{"compound": "AuAl", "space_group": "P21/m, No. 11", "system": "N at a vacancy of Au near Au on Al's site, replacing one 2e Al atom whose nearest neighbor is Au at 2.59 Å, cell with β = 92°", "method": "r²SCAN", "remark": "not checked against measurements; may depend on the cell's size; probably only metastable against splitting into two defects", "formation energy relative to that of interstitial N next to a vacancy of Al, vacancy on the 2e Al site whose nearest neighbor is Au at 2.59 Å, in a hole beside the vacant site [eV]": -0.30}